First-principles data

ZnHgSe2 in Cmmm; PET-MAD-S 1.6 (machine-learned potential); frequency of the highest optical mode at Γ in the computed cell 212.1 cm^-1; ΔH_mix relative to HgSe (P42/mnm) and ZnSe (P42/mnm) 16.18 meV atom⁻¹
monoclinic Mg₄S₂SeTe in Cm; MACE-MPA-0 (machine-learned potential); frequency of the highest optical mode at Γ in the computed cell 303.2 cm^-1
monoclinic Ga₂B₂As₃Sb in Cm; DFT-PBEsol (remark: doubtful: differences from other cells or methods may come from unequal k-meshes, smearings or other settings); frequency of the highest optical mode at Γ in the computed cell 610.4 cm^-1
Hf2SSe2Te in Pm; rVV10; frequency of the highest optical mode at Γ in the computed cell 274.5 cm^-1
monoclinic Cd₂PbHgSTe₃ in Pm; DFT-HSE06; frequency of the highest optical mode at Γ in the computed cell 255.6 cm^-1
monoclinic BaHCl₂ in P2/m; DFT-r2SCAN; frequency of the highest optical mode at Γ in the computed cell 4385 cm^-1
rhombohedral lanthanum cobaltite in R-3c; DFT-r2SCAN; frequency of the highest optical mode at Γ in the computed cell 680.4 cm^-1
wurtzite cadmium selenide; DFT-r2SCAN; frequency of the highest optical mode at Γ in the computed cell 190.9 cm^-1
tetragonal Ag₂MnSnS₄ in I-42m; DFT-r2SCAN; frequency of the highest optical mode at Γ in the computed cell 374.8 cm^-1; highest spin magnetic moment among all atomic sites 4.360 μB
LiCrO2 in P2/c; PET-OMat-S (machine-learned potential) (remark: doubtful); frequency of the highest optical mode at Γ in the computed cell 615.6 cm^-1
monoclinic titanium diselenide in P2₁/c; DFT-PBEsol; frequency of the highest optical mode at Γ in the computed cell 287.1 cm^-1
NbC in Amm2; MACE-MPA-0 (machine-learned potential); frequency of the highest optical mode at Γ in the computed cell 454.4 cm^-1
monoclinic bismuth selenobromide in P2₁/m; HSE06+D3(BJ); frequency of the highest optical mode at Γ in the computed cell 189.3 cm^-1
Ca2SbN3 in C2/c; PET-OMat-S+D3(BJ) (machine-learned potential); frequency of the highest optical mode at Γ in the computed cell 650.5 cm^-1
cubic Ag₂LiRhH₆ in Fm-3m; DFT-PBEsol; frequency of the highest optical mode at Γ in the computed cell 2088 cm^-1; Poisson's ratio from the Hill-averaged bulk and shear moduli 0.404; aggregate compressional wave velocity V_P 3.952 km/s; v_t (polycrystal) 1.587 km/s; elastic-constant Debye temperature T_D 263.6 K
monoclinic Fr₂AsOCl₃F₂ in Cm; PET-MAD-S 1.6 (machine-learned potential); frequency of the highest optical mode at Γ in the computed cell 819.0 cm^-1; ΔH_mix relative to Fr₂AsOF₅ (I4mm) and Fr₂AsOCl₅ (I4mm) 27.67 meV atom⁻¹
tetragonal LaMo₅ in P4/mmm; PET-OMAD-S (machine-learned potential); frequency of the highest optical mode at Γ in the computed cell 246.2 cm^-1
trigonal InGaSTe in P3m1; rVV10; frequency of the highest optical mode at Γ in the computed cell 240.1 cm^-1
monoclinic Zn₄Cd₂Te₅Se in Cm; DFT-HSE06; frequency of the highest optical mode at Γ in the computed cell 188.7 cm^-1; ΔH_mix relative to Cd₆Te₅Se (Cm) and Zn₆Te₅Se (Cm) 10.94 meV atom⁻¹
monoclinic In₂GaPAs₂ in Cm; SevenNet-l3i5+D3(BJ) (machine-learned potential); frequency of the highest optical mode at Γ in the computed cell 340.5 cm^-1
trigonal CaMg₂Sb₂ in P-3m1; DFT-PBEsol; frequency of the highest optical mode at Γ in the computed cell 244.0 cm^-1
orthorhombic MgMnAl in Pmmm; MACE-MPA-0 (machine-learned potential); frequency of the highest optical mode at Γ in the computed cell 342.8 cm^-1
monoclinic indium(III) selenide in Cm; rVV10; frequency of the highest optical mode at Γ in the computed cell 198.3 cm^-1
monoclinic BaMgC₂N₄ in P2/m; DFT-PBEsol; frequency of the highest optical mode at Γ in the computed cell 2094 cm^-1
tetragonal BaSrCu₄O₄ in I-4m2; rigid-ion Morse (force field) (remark: doubtful: it relaxed to a cell whose proportions differ from the given one's by over 8%); frequency of the highest optical mode at Γ in the computed cell 663.5 cm^-1
IrSn in Pnma, on the lattice of IrGe; PET-OMat-S (machine-learned potential); frequency of the highest optical mode at Γ in the computed cell 273.9 cm^-1
SnPb2ZnSeTe3 in Pm; rev-vdW-DF2 (remark: doubtful: the pseudopotential, basis or grid may have caused an error); frequency of the highest optical mode at Γ in the computed cell 151.1 cm^-1
orthorhombic cobalt(II) oxide in Cmc2₁; DFT-r2SCAN (remark: doubtful: it relaxed to a cell whose proportions differ from the given one's by over 8%); frequency of the highest optical mode at Γ in the computed cell 533.2 cm^-1; highest spin magnetic moment among all atomic sites 2.398 μB [experiment: CoO (NaCl type): ordered moment = 3.8 μB (for Co, low temperature, type 2 structure, moment 11.5 deg from [001], neutron diffraction)]
orthorhombic FrRb₃TeSe in I2₁2₁2₁; DFT-r2SCAN; frequency of the highest optical mode at Γ in the computed cell 97.70 cm^-1; ΔH_mix relative to FrRb₃Te₂ (P-4m2) and FrRb₃Se₂ (P-4m2) 5.505 meV atom⁻¹
Cu2NiCo in P4/mmm; EAM (force field); frequency of the highest optical mode at Γ in the computed cell 307.1 cm^-1
Sr2Cu3AgTe4 in C222; optPBE-vdW; frequency of the highest optical mode at Γ in the computed cell 140.3 cm^-1
orthorhombic CsCu₂VS₄ in Ama2; DFT-HSE06; frequency of the highest optical mode at Γ in the computed cell 493.5 cm^-1